Calculated properties

R-3m PtCoO2(01-12) on R-3m PdCoO2(01-12), fit 2 by r2SCAN+rVV10 => ideal work of separation 1.74 J m⁻², smallest cross-interface atomic separation 1.94 angstrom, contact potential difference 0.0519 eV
LaMg(111) (Pm-3m)/KO(111) (Cmce) stack by r2SCAN+rVV10 (remark: this method failed a lab check: work of separation) => ideal work of separation 1.62 J m⁻²
WSi<sub>2</sub>(110) (I4/mmm)/Sb<sub>2</sub>Te(0001) (P-3m1) stack, coincidence cell 2 by r2SCAN+rVV10 => ideal work of separation 1.76 J m⁻², smallest cross-interface atomic separation 2.70 angstrom, contact potential difference 0.0393 eV
Fddd Ag2SO4(001) on P-3m1 HfSe2(0001) by r2SCAN+rVV10 => ideal work of separation 0.349 J m⁻², dipole potential step across the interface 0.595 eV